crystal & space group & functional & product of resistivity and electron mean free path along the least favourable axis [×10⁻¹⁶ Ω m²] \\
\hline
La2ScSnC & P4/mmm, no. 123 & r²SCAN & 23.9 \\
La2Pd3GeSi4 & P-4m2, no. 115 & r²SCAN & 41.4 \\
HfZr2Ni3PdAs4 & Pm & r²SCAN & 186 \\
Y2Pt2Ga & Immm, no. 71 & r²SCAN & 39.4 \\
La2Cu2Ga3 & C2/m, no. 12 & r²SCAN & 19.4 \\
RhSi (rhodium monosilicide) & P2_1/c, no. 14 & r²SCAN & 129 \\
BaCaCuGeSi2 & Fmmm & r²SCAN & 176 \\
TiGa2Al & I4/mmm, no. 139 & r²SCAN & 14.8 \\